- gaseous Mg(NMe2)(OH)⁺, doublet, cation of: (dimethylamido)(hydroxo)magnesium: ωB97X-D3(BJ) (remark: a structure keeps a stray imaginary mode) Hirshfeld charge of the magnesium atom 0.92 e, net Hirshfeld charge on the dimethylamide ligand 0.42 e, Hirshfeld (stockholder) charge of coordinated OH -0.34 e, Hirshfeld spin on Mg 0.03, Hirshfeld spin density on the NMe2 ligand 0.97, sum of Hirshfeld spin populations on O and H of the hydroxo ligand 0.00
- gaseous Mg(vinyl)Cl, name: chloro(vinyl)magnesium: ωB97X-D3(BJ) Hirshfeld charge of the magnesium atom 0.69 e, vinyl ligand charge (Hirshfeld) -0.31 e, Hirshfeld charge of the chlorine atom -0.38 e
- gaseous Mg(O2CH)⁻, singlet, anion of: (formato)magnesium: ωB97X-D3(BJ) Hirshfeld charge of the magnesium atom -0.39 e, Hirshfeld charge on the formato ligand -0.61 e
- gaseous MgClI⁻, doublet, anion of: chloroiodomagnesium: ωB97X-D3(BJ) Hirshfeld charge of the magnesium atom 0.01 e, Hirshfeld charge of the chlorine atom -0.50 e, Hirshfeld charge of the iodine atom -0.52 e, Hirshfeld spin on Mg 0.85, Hirshfeld spin on Cl 0.06, Hirshfeld spin on I 0.09